| compound | case | theory | remark | result |
|---|---|---|---|---|
| iPrOH adsorbed on bare Mo(110) | molecular adsorption, coverage 0.89 nm⁻² | r²SCAN+rVV10 | - | net Bader charge on the adsorbate -0.04 e; work function change on adsorption -1.03 eV |
| AlEt3 adsorbed on a free sheet of graphene | coverage 0.77 per nm², intact | r²SCAN+rVV10 | - | net Bader charge on the adsorbate -0.01 e; work function change on adsorption 0.12 eV |
| Al(CH₃)₃Cl/Ru(0001) adsorption system | - | rev-vdW-DF2 | a bond is so stretched that an adsorbate may be little more than its pieces; some starts fell apart, so it may be short-lived | net Bader charge on the adsorbate 0.03 e; work function change on adsorption (one adsorbate per 1.02 nm²) -0.60 eV; highest harmonic wavenumber of the adsorbate 3012 cm-1 |
| SiClI₂ adsorbed on Ru/Si-terminated CsCl-type RuSi(110) | - | rev-vdW-DF2 | - | net Bader charge on the adsorbate 0.01 e; work function change on adsorption (one adsorbate per 0.97 nm²) -0.20 eV; highest harmonic wavenumber of the adsorbate 520 cm-1 |
| adsorbed C atom on the Si-terminated TiSi(210) surface (b < c < a) | - | rev-vdW-DF2 | the surface itself rearranges | net Bader charge on the adsorbate -2.01 e; work function change on adsorption (one adsorbate per 0.97 nm²) -0.09 eV; highest harmonic wavenumber of the adsorbate 859 cm-1 |
| borazine adsorbed on bare Cu(111) | molecular adsorption, coverage 1.14 nm⁻² | r²SCAN+rVV10 | - | net Bader charge on the adsorbate -0.12 e; work function change on adsorption -1.15 eV |
| MoO(OH) adspecies on the Si termination of tetragonal MoSi₂(112) | - | rev-vdW-DF2 | some starts fell apart, so it may be short-lived | net Bader charge on the adsorbate -0.75 e; work function change on adsorption (one adsorbate per 1.24 nm²) 0.12 eV; highest harmonic wavenumber of the adsorbate 3682 cm-1 |
| CH₂NC(CH₃)NC on Ni-terminated δ-Ni₂Si(100), axes b < a < c | - | rev-vdW-DF2 | - | net Bader charge on the adsorbate -0.46 e; work function change on adsorption (one adsorbate per 1.05 nm²) -0.38 eV; highest harmonic wavenumber of the adsorbate 3051 cm-1 |